DFT results

| compound | symmetry | theory | Fermi-level DOS projected onto Sr 4d orbitals (per eV per Sr atom) | Fermi-level DOS projected onto Ag 4d orbitals (per eV per Ag atom) | Fermi-level DOS projected onto Sn 5s orbitals (per eV per Sn atom) | Fermi-level DOS projected onto Sn 5p orbitals (per eV per Sn atom) |
|---|---|---|---|---|---|---|
| orthorhombic Sr$_{4}$AgSn$_{3}$ | Pmm2 | r²SCAN | 0.34 | 0.048 | 0.019 | 0.42 |